the reaction Rh(C2H4)2(acac)* → Rh(C2H4)(acac)* + C2H4* on Rh(211) precovered with 11.2 B per nm² (1.78 nm² cell, acac: acetylacetonate) was studied in harmonic transition-state theory on RPBE//rev-vdW-DF2 (remark: DFT didn't follow the whole path; may be too fast, as any rise to the separated fragments isn't counted), where its log10 of the forward rate constant in s⁻¹ (200 °C) equals 13.0, its log10 of the forward rate constant in s⁻¹ (300 °C) equals 13.1, its log10 of the forward rate constant in s⁻¹ (400 °C) equals 13.1 and its log10 of the reaction probability per collision from the gas (300 °C) equals -8.3.
A P–As defect pair (P_N–As_N) in GaN (charge +1, spin 1/2, about C1 symmetry, nucleus: N with 4 Ga at 1.92 to 1.97 Å, 3.32 Å from the atom with the most spin) was studied in r2SCAN on HSE06 geometries (remark: in a test radical the isotropic part was over 25% off the all-electron value), where its isotropic ¹⁴N hyperfine coupling a equals 12.2 MHz and its axial ¹⁴N hyperfine coupling b (A∥ = a + 2b) equals 3.49 MHz.
the anatase polymorph of TiO2 with substitution of 1 Ti by V and 1 O by N in every 16 formula units (lowest arrangement found, stress-free, space group Pm, the ideal anatase cell's axes a ≤ b) was studied in LDA (remark: not checked against measurements), where its lattice constant a equals 3.732 Å, its lattice constant b equals 3.763 Å, its lattice constant c equals 9.406 Å, its volume per formula unit equals 33.03 Å³ and its largest deviation of a cell angle from 90° equals 0.2 degrees.
The band of the C-H stretch of CH bonded to three Si (one mode per cell) at the reacting site after the step PH3(g) → PH2* + H* (at the two atoms of one dimer (bare Si and bare C)) on silicon (001) (clean, 2x1 reconstruction) (2.4 nm² cell) was studied in rev-vdW-DF2 (remark: not checked against measurements; the product may have lower forms), where its infrared intensity (per cell, field normal to the surface) equals 0.0 km/mol.
The band of the C-H stretch of CH bonded to two C and Co (2 modes per cell) at the reacting site after the step aniline → NHPh* + H* (aniline dissociates at a bond to H) on Co(0001) (clean) (0.8 nm² cell) was studied in rev-vdW-DF2 (remark: such values missed their lab check in r2SCAN+rVV10; the product may have lower forms), where its harmonic wavenumber (intensity-weighted mean) equals 3067 cm-1.
Be on Al's site in YAG (Y3Al5O12) [Ia-3d] (on the 24d site with 4 O neighbours at a mean 1.77 Å) was studied in r2SCAN with HSE06 band edges + a polaron self-interaction correction (remark: the host's gap may be too narrow; the carriers probably lie mostly on the host's atoms; this method missed its lab check), where its transition level above valence band (0/-1) equals 1.65 eV and its transition level below conduction band (0/-1) equals 4.60 eV.
Within ωB97X-D3(BJ), the ligand redistribution TaI5(g) + BCl3(g) → TaClI4(g) + BCl2I(g) is found to have a Ta-Cl distance (new bond in the first product) of 2.31 Å, a Ta-Cl Mayer bond order (new bond in the first product) of 1.17, a Hirshfeld charge on the Ta in the first product of 0.38 e, a B-I distance (new bond in the second product) of 2.11 Å, a B-I Mayer bond order (new bond in the second product) of 1.32 and a Hirshfeld charge on the B in the second product of 0.11 e.
Within ωB97M-V//ωB97X-D3(BJ), the exit-channel complex of the gas-phase NbH3F2 + AlH3 → NbH4F + AlH2F ligand exchange (singlet) (remark: not checked against measurements) is found to have an enthalpy at 298 K relative to the separated reactants of -136.1 kJ/mol.
intermediate, Si-N cleavage in Si(OH)3-NH2 by HF (aq), SiN_x cluster model (2 further explicit waters, etchant at 1 mol/L, associative path; at this point: adduct) was studied in ωB97M-V/SMD//B3LYP-D4, where its Si-N Wiberg bond order (bond to the leaving group) equals 0.42, its intrinsic atomic orbital charge on the central Si equals 1.91 e, its intrinsic atomic orbital charge on the leaving N equals -0.77 e and its Si-F Wiberg bond order (new bond) equals 0.48.
A Ga atom (bonded to 5 O; 3.13 Å from the defect) at an O vacancy holding one H (charge -1; as H on metal; the missing O was bonded to 3 In and 1 Ga; nearest metals In at 1.9 Å, In at 2.0 Å, Ga at 2.1 Å, In at 2.7 Å and Ga at 3.7 Å) in amorphous In-Ga oxide (In:Ga = 3:1) was studied in r2SCAN (remark: not checked against measurements; a learned potential made the glass; it may ionize in a larger cell; metals trap two of the electrons, and in HSE06 such forms are almost never as stable as charge +1; without the cell's charged background, about 0.2 eV higher per unit of positive charge; with the core hole its sign may differ), where its initial-state Ga 1s binding-energy shift (relative to its element's mean in the defect-free film) equals -0.37 eV and its initial-state Ga 1s binding-energy shift (relative to the same atom without the defect) equals -0.02 eV.
Within LAK on r2SCAN geometries, an O atom (bonded to 2 In and 1 Ga; to 2 In and 2 Ga without the defect; 1.82 Å from the defect) at an O vacancy with one H 3.0 Å away (charge +1; as H on metal; the missing O was bonded to 2 In and 2 Ga; the metals nearest to the vacant site are In at 2.2 Å, Ga at 2.4 Å, Ga at 2.4 Å, In at 2.8 Å and Ga at 3.4 Å) in a-InGaO (In:Ga = 1:1) (remark: such values missed their lab check; a learned potential made the glass) is found to have a quadrupole coupling C_Q of ¹⁷O of 5.25 MHz.
Within r2SCAN, F on O's site next to Ta on Hf's site in HfZrO4 [Pc] (polar orthorhombic phase, Hf and Zr in alternate (001) planes, charge -2, on the O site with 2 Hf at 2.13 to 2.25 Å and 2 Zr at 2.13 to 2.26 Å) is found to have a Bader charge of Zr (one atom 3.0 Å from the defect's centre) of 2.67 e, a Bader charge of O (mean over 2 atoms 3.2 Å from the defect's centre) of -1.33 e, a Bader charge of O (one atom 3.3 Å from the defect's centre) of -1.31 e, a Bader charge of Zr (one atom 3.4 Å from the defect's centre) of 2.43 e, a Bader charge of O (one atom 3.5 Å from the defect's centre) of -1.34 e and a Bader charge of Hf (one atom 3.6 Å from the defect's centre) of 2.37 e.
a single Ta adatom at a close-packed step of Ni(100) was studied in r2SCAN+rVV10 (remark: this method missed its lab check on barriers; the adatom is metastable, as it's lower once it enters or rearranges the surface), where its hopping barrier on the upper terrace equals 1.032 eV, its hopping barrier along the step's foot equals 0.505 eV, its barrier for descending the step by a hop, from its upper edge equals 1.991 eV, its Ehrlich-Schwoebel barrier by a hop (descent saddle less terrace saddle) equals 1.305 eV, its barrier for descending the step by exchange, from its upper edge equals 0.553 eV and its Ehrlich-Schwoebel barrier by exchange (descent saddle less terrace saddle) equals -0.132 eV.
Within r2SCAN+rVV10, a surface N atom (bonded to 3 Ti, and to In of the adsorbate; level with the adsorbate-free surface's top heavy atom) beside the adsorbed product of the step N-H* + InMe3 → N-InMe2* + CH4 on TiN(111), with a full layer of NH in the places of the next N (coverage 1.08 per nm²) (remark: an idealized termination; the product may have lower forms) is found to have a shortest bond length N-Ti of 1.95 Å, a longest bond length N-Ti of 2.03 Å and a bond length N-In (to the adsorbate) of 2.15 Å.
Within rev-vdW-DF2, atomic P on the Si-terminated Mo3Si(110) surface (1.5 P atoms/nm², most stable site) is found to have a vibrational frequency of P in the fixed host (lowest of three modes) of 85 cm⁻¹, a vibrational frequency of P in the fixed host (middle of three modes) of 188 cm⁻¹ and a vibrational frequency of P in the fixed host (highest of three modes) of 316 cm⁻¹.
the aqueous cleavage of the Si-Si bond of SiHF-Si on an edge of a ten-atom cage cut from silicon and capped with H, as on a (100) face (a cluster model of silicon) by water (helped by H3PO4) (3 further explicit waters, etchant at 1 mol/L, associative path) was studied in ωB97M-V/SMD//B3LYP-D4 (remark: this method missed its lab check; the change with temperature is unreliable), where its Gibbs energy barrier at 80 °C (largest rise from the reactants or any minimum reached first) equals 102.8 kJ/mol, its log10 of the Eyring rate per bond in s⁻¹ (80 °C, 1 mol/L of etchant) equals -2.3, its Gibbs energy barrier at 160 °C (largest rise from the reactants or any minimum reached first) equals 120.7 kJ/mol and its log10 of the Eyring rate per bond in s⁻¹ (160 °C, 1 mol/L of etchant) equals -1.6.
Within RPBE-D3//r2SCAN+rVV10, SiMe3Cl adsorbed on bare GaSb(110) (coverage 0.63 per nm², intact) (remark: the same calculation in r2SCAN+rVV10 missed its lab check) is found to have an adsorption energy (negative if bound) of -0.44 eV.
Solute Cd atoms in trigonal Ta2C [P-3m1, No. 164] (rich limits set by the pure elements or spontaneous vacancies, ignoring other compounds) was studied in RPBE on r2SCAN geometries (remark: the same calculation in r2SCAN missed its lab check), where its equilibrium activation energy of diffusion by Ta vacancies, from its most stable site (Ta-rich) equals 7.90 eV and its equilibrium activation energy of diffusion by Ta vacancies, from its most stable site (C-rich) equals 6.91 eV.
Within (RPA+rSE)@PBEsol//r2SCAN+rVV10, the reaction HCl(g) → HCl(surface, split or whole) on α-quartz SiO2(10-10) with 7.6 vicinal silanols per nm², after adsorbing 4.6 HCl per nm² (1.31 nm² cell) (remark: not checked against measurements) is found to have a mean reaction energy (from zero up to this coverage) of -0.37 eV.
Within PBEsol, diffusion of the Sc_In-v_In complex in InP (path: the lowest for long-range travel, charge -3) (remark: a rival form or path lies close; the same calculation in r2SCAN missed its lab check) is found to have a migration volume (positive if pressure raises the barrier) of 1.9 Å³, a slope of the migration barrier with tensile biaxial strain in the (001) plane (minimum over orientations) of -45 meV/%, a slope of the migration barrier with tensile biaxial strain in the (001) plane (maximum over orientations) of 57 meV/%, a slope of the migration barrier with tensile strain under uniaxial stress along [110] (minimum over orientations) of -27 meV/% and a slope of the migration barrier with tensile strain under uniaxial stress along [110] (maximum over orientations) of 54 meV/%.
K on Al's site in wurtzite AlN [P63mc] (charge +1, spin 3/2, about C3v symmetry, nucleus: Al with 4 N at 1.86 to 1.89 Å, 1.89 Å from the atom with the most spin, mean of 6 alike) was studied in r2SCAN on HSE06 geometries (remark: a state with opposed spins is lower; the ground state is unsure; the sign means little, as η is near 1), where its quadrupole coupling eQVzz/h of ²⁷Al equals 4.11 MHz.
Ag migration by the interstitial mechanism in Ta [P42/mnm] was studied in r2SCAN (remark: not checked against measurements; a lower path may be missing; activation energies built on it missed their lab check), where its migration barrier (along [001]) equals 1.10 eV and its migration barrier (in all three dimensions) equals 1.20 eV.
the reaction SiH2N(CH3)2* → SiHN(CH3)2* + H* on Si/Ti-terminated Ti5Si3(0001) was studied in r2SCAN+rVV10//rev-vdW-DF2 (remark: not checked against measurements; run without spin, with rev-vdW-DF2's change with spin added; the program warned about an electronic state), where its reaction energy (each species adsorbed separately) equals -0.76 eV.
An H atom (neighbours Zn at 1.60 Å (which has 3 O), Zn at 1.78 Å (2 O); nearest O at 2.85 and 2.91 Å) at an O vacancy holding two H (charge 0; as two H on metals; the missing O was bonded to 4 Zn; nearest metals Zn at 1.6 Å, Zn at 1.8 Å, Zn at 2.3 Å, Zn at 2.6 Å and Zn at 3.4 Å) in a-GaZnO (Ga:Zn = 1:2) was studied in HSE06 on r2SCAN geometries (remark: such values missed their lab check, which had only other elements; a learned potential made the glass), where its quadrupole coupling C_Q of ²H equals 0.064 MHz and its field-gradient asymmetry η equals 0.37.
I loss from SiHI3* to give SiHI2* and I* on the Si-terminated (210) facet of HfSi (axis convention b < c < a) was studied in optB88-vdW//rev-vdW-DF2 (remark: the same calculation in rev-vdW-DF2 missed its lab check; an adsorbate has partly split; it probably has a faster way to split; further bonds break past the saddle), where its activation barrier from the adsorbed reactant equals 0.03 eV.
A Cu–Al defect pair (Cu_Zn–Al_Zn) in ZnO (charge +1, Cs symmetry, local vibrational mode: the 2nd highest of 7) was studied in RPBE at r2SCAN's lattice (remark: its lab check passed, but had no case like this), where its harmonic wavenumber equals 692 cm-1.
Random substitution of copper by gallium in cubic Cu [Fm-3m, No. 225] (2.9 per 100 lattice sites) was studied in PBEsol, where its shortest distance from Ga to the nearest Ga equals 2.69 Å, its shortest distance from Ga to the nearest Cu equals 2.47 Å and its shortest distance from Cu to the nearest Cu equals 2.48 Å.
Within DD-PBE0 on HSE06 geometries, a Zn–Hf defect pair (Zn_Al–Hf_Al) in sapphire (Al2O3) (charge -1, spin 1/2, about C1 symmetry, nucleus: Al with 6 O at 1.85 to 2.00 Å, 3.52 Å from the atom with the most spin) is found to have a quadrupole coupling eQVzz/h of ²⁷Al of -5.32 MHz and a net spin on the atom (in its Voronoi cell) of 0.005 electrons.
a bilayer of GaSe-type Ga2SeTe (Te-Ga-Ga-Se from the bottom) on SnSe2 midway between AbC AccA and AbC BaaB stacking (sites lettered from the bottom, anions in capitals, strained to a common lattice) was studied in rev-vdW-DF2 (remark: not checked against measurements; rough, as the gap is nearly or fully closed; sensitive to the choice of valence shells), where its energy relative to AbC AccA stacking equals 27.43 meV per unit cell and its interlayer spacing between the facing atomic planes equals 3.325 Å.
An O atom (bonded to 2 In and 2 Zn; 3.94 Å from the defect) at interstitial H (charge -1; as a hydroxyl; nearest metals Zn at 2.4 Å, Zn at 2.5 Å, In at 2.9 Å, Zn at 3.0 Å and In at 3.1 Å) in a-InZnO (In:Zn = 1:2) was studied in LAK on r2SCAN geometries (remark: such values missed their lab check; a learned potential made the glass; it may ionize in a larger cell; metals trap two of the electrons, and in HSE06 such forms are almost never as stable as charge +1; includes a lasting rearrangement of the glass), where its quadrupole coupling C_Q of ¹⁷O equals 2.37 MHz.
Within rev-vdW-DF2, the reaction Co(CH2CHCH2)(CO)3(g) + 4 SiH3Cl(g) → CoSi2(s) + 2 SiCl2(g) + 3/2 C2H2(g) + 3 CO(g) + 7 H2(g) (remark: this method missed its lab check, putting depositions too far uphill) is found to have an electronic reaction energy of 6.79 eV, a reaction free energy with each gas at 1 bar (200 °C) of 0.83 eV, a reaction free energy with each gas at 1 bar (300 °C) of -0.25 eV and a reaction free energy with each gas at 1 bar (400 °C) of -1.33 eV.
O on C's site next to Sc on Si's site in 4H-SiC [P63mc] (on the hexagonal site of C and the quasi-cubic site of Si, net spin 0 μB at charge +1 and 1 μB at charge 0) was studied in HSE06 (remark: the carrier changes its orbital on the way; from an extrapolated curve; such barriers missed their lab check, and real ones can be far lower), where its classical capture barrier from the configuration-coordinate curves (electron capture at charge +1) equals 0.03 eV, its Marcus capture barrier (electron capture at charge +1) equals 0.03 eV and its Marcus capture barrier (hole capture at charge 0) equals 0.58 eV.